Simulation summary

Formula; Space group; Case; Theory; Result; lab value
AlKO4Si; No. 82; ε_biax = +3.6% in the (110) plane, all other strains zero; r²SCAN; "lowest optical phonon frequency at Γ (imaginary shown as negative) 53.20 1/cm; average ε_∞ 2.210; n_avg (long-wavelength limit, mean over directions) 1.487"; unstrained AlKO4Si (kaliophilite): refractive index = 1.532 (at 589 nm, single tabulated index)
OSbSe; No. 139; -; SevenNet-0 (machine-learned potential); lowest optical phonon frequency at Γ (imaginary shown as negative) -39.89 1/cm; -
ordered LaTe0.5S0.5; No. 166; -; SevenNet-l3i5 (machine-learned potential); lowest optical phonon frequency at Γ (imaginary shown as negative) 84.22 1/cm; -
Pd3Zn; Pm-3m; -1.5% biaxial strain in the (001) plane; PBEsol; lowest optical phonon frequency at Γ (imaginary shown as negative) 137.7 1/cm; -